With r2SCAN+rVV10, we obtain for TlPt2S3 (R-3m) an average volume of thallium atoms by Bader partitioning of 28.2 Å3, an average volume of platinum atoms by Bader partitioning of 17.9 Å3 and an average volume of sulfur atoms by Bader partitioning of 22.3 Å3. Calculations on UPo₃ (No. 11) with HSE06 yield a calculated minimum direct band gap of 0.41 eV. With r2SCAN, we obtain for the silver rhodium fluoride Ag₅Rh₂F₁₂ (No. 12) a dE_g/dP of -14.8 meV/GPa, a calculated dE_g/d ln V of 0.79 eV, a calculated hydrostatic deformation potential of the lowest direct gap (dE/d ln V) of 0.53 eV, a logarithmic derivative of the magnetic moment with respect to volume of 0.54 and a bulk modulus under hydrostatic loading of 53.5 GPa. With r2SCAN+rVV10, we obtain for C₁₄H₃₂Br₆P₂Se (No. 2) an electron occupation of the 2p subshell per carbon atom of 3.3, an electron occupation of the 1s subshell per hydrogen atom of 0.6, a VBM-referenced center of mass of the occupied H 1s partial DOS of -5.79 eV, an electron occupation of the 3p subshell per phosphorus atom of 2.6, an electron occupation of the 4p subshell per selenium atom of 3.8 and a VBM-referenced center of mass of the occupied Se 4p partial DOS of -2.71 eV.